DFT results

We ran r2SCAN meta-GGA on Y6AuSe2S3 (C2/m) and found that its DOS at EF is 0.37 per eV per atom.

We ran r2SCAN meta-GGA on Sn4RhCoCa2 (No. 38) and found that its DOS at EF is 0.42 per eV per atom.